* MnFeZn₄ intermetallic (space group P4/mmm, tetragonal), uniaxially strained by +1.6% along [100]: PBEsol+DMFT computed band-gap energy 0.0 eV